Computed values

N_O near the a-HfO2/a-InGa3Zn2O8 interface (6.4 Å into the amorphous InGa3Zn2O8 from interface 1, at a site bonded to 2 Ga + 1 In) was studied in hybrid DFT (HSE06) (remark: one site in one model; shallow levels aren't counted), where its energetically favored charge state with the Fermi level at the top of the valence band of amorphous InGa3Zn2O8 equals 1 e and its charge state of lowest formation energy at the conduction band minimum of amorphous InGa3Zn2O8 equals -1 e.